Calculated properties

1. Lu$_{4}$Pd$_{3}$ in I4/mmm, no. 139: r²SCAN+rVV10 K 93 GPa, modulus of rigidity (G) 38 GPa, Young's modulus E 100 GPa